First-principles data

Q: What does HSE06//r2SCAN+rVV10 give for Ge(110), each top Ge atom capped by one H, after adsorption of 0.7 HF nm⁻² (simulation cell with a 1.36 nm² cross-section parallel to the surface) (remark: a rebuilt layer, which a real surface needn't reach; r2SCAN+rVV10 missed its lab check on level shifts)?
A: The Ev of the slab's upper half relative to E_vac is -5.06 eV and the LUMO level of the upper half of the slab relative to vacuum is -3.64 eV.

Q: What does r2SCAN+rVV10 give for GaN(10-10) whose top Ga and N atoms carry one OH and one H respectively, after F has displaced 6.1 OH per nm² (simulation cell with a 0.99 nm² cross-section parallel to the surface)?
A: The Ev of the slab's upper half relative to E_vac is -8.05 eV and the LUMO level of the upper half of the slab relative to vacuum is -5.13 eV.

Task: estimate the r2SCAN+rVV10 result for diamond(100)-(2×1), with one H on each dimer atom, after adsorbing 1.0 O per nm² (simulation cell with a 1.01 nm² cross-section parallel to the surface) (remark: a rebuilt layer, which a real surface needn't reach; this method missed its lab check on level shifts).
Answer: Ev of the slab's upper half relative to E_vac -4.65 eV and LUMO level of the upper half of the slab relative to vacuum -0.47 eV

Q: What does r2SCAN+rVV10 give for initially bare α-Al2O3(1-102), after replacing 1.6 O per nm² by 2 F each (1.22 nm² cell) (remark: a rebuilt layer, which a real surface needn't reach)?
A: The Ev of the slab's upper half relative to E_vac is -7.36 eV and the LUMO level of the upper half of the slab relative to vacuum is -2.18 eV.